* InGaZnO$_4$ (amorphous, quench rate = 3 K/ps), Zn atom (bonded to 4 O at 1.92 to 1.95 Å), quenched structure 5, no defects: HSE06 on r2SCAN geometries (remark: such values missed their lab check; a learned potential made the glass) quadrupole coupling C_Q of ⁶⁷Zn 12.4 MHz